First-principles data

crystal & symmetry & functional & ⟨ε∞⟩ & polarization-averaged long-wavelength refractive index & optical birefringence (extraordinary minus ordinary) \\
\hline
K2PbSe2O8 & R-3m & r2SCAN & 3.079 & 1.755 & -0.100 \\